First-principles data

CsLaO₆Sn₂ in P4/mmm, #123 | PBEsol+D3(BJ) | calculated E_gap 0.99 eV
Ba₃GaIn₂Mg₃ in P-62m, #189, +1% (11-20) biaxial strain | r2SCAN | calculated E_gap 0.00 eV
C₃₆H₂₂Br₃N₁₀ in P-1, #2 | MS-PBEl (remark: doubtful: the run may have ended in a false, metastable or unconverged electronic or spin state) | magnetic moment per atom 0.00 μ_B/atom
Fe₆Mg₄MoO₁₆ in Fmm2, #42 | r2SCAN | calculated k-mesh bandgap (can be wider than the actual bandgap, values under 0.1 eV given as 0) 1.89 eV